At the PBEsol level, a single Co atom adsorbed on Ag(111) at a biaxial strain of −3% (remark: the same calculation in r2SCAN+rVV10 missed its lab check on metal adatoms) shows an energy of adsorption from the free atom (negative for stable adsorption) of -2.654 eV.